Calculated properties

PET-MAD-S 1.6 (machine-learned potential) run on ordered HgSe0.75Te0.25 (R3m, rhombohedral), -2.4% biaxial strain in the (11-20) plane (remark: without LO-TO splitting) finished: top zone-centre optical mode = 178 cm^-1
PET-MAD-S 1.6 (machine-learned potential) run on Na5H4F (R-3m) (remark: without LO-TO splitting) finished: top zone-centre optical mode = 913 cm^-1